Simulation summary

Crystal & Space group & System & Method & Remark & Highest-frequency Γ mode without LO–TO splitting [cm^-1] \\
\hline
Hg1 Mg1 S2 & No. 166 & at 6 GPa & DFT (PBEsol) & without LO-TO splitting & 417 \\